We ran HSE06 on interstitial N in AlN (charge 0, spin 1/2, about Cs symmetry, nucleus: Al with 4 N at 1.84 to 1.88 Å, 2.56 Å from the atom with the most spin, mean of 2 alike) (remark: the isotropic part lacks core polarization) and found that its isotropic hyperfine parameter a for ²⁷Al is 59.1 MHz and its ²⁷Al anisotropic hyperfine constant b (A∥ = a + 2b) is 7.36 MHz.

We ran r²SCAN on HSE06 geometries on substitutional Sn on the Al site in alpha-Al2O3 (charge 0, spin 1/2, about C3 symmetry, nucleus: Al with 6 O at 1.85 to 2.01 Å, 4.94 Å from the atom with the most spin, mean of 3 alike) (remark: this charge is never the stable one; the isotropic part lacks core polarization) and found that its isotropic hyperfine parameter a for ²⁷Al is 4.18 MHz and its ²⁷Al anisotropic hyperfine constant b (A∥ = a + 2b) is 0.23 MHz.